First-principles data

Crystal  Space group  Case  Method  Remark  Density of states within about 0.2 eV of the Fermi level [states/eV per atom]
Ta11Nb  Cmmm  (010) surface, 7.0 Å film  DFT (r2SCAN)  -  1.297
ScHf2Zr4  R-3m  (11-20) surface, 4.8 Å film  DFT (r2SCAN)  -  1.196
monoclinic strontium hafnium bismuth oxide Sr₂HfBiO₆(0 1 0) surface  P2₁/c, no. 14  film thickness 6.0 Å  hybrid DFT (HSE06)  doubtful: a missing or small moment may come from starting with too little spin, or none  0.340
IrGe2  Fm-3m  (110) surface, 12.5 Å film  DFT (PBEsol)  doubtful  0.381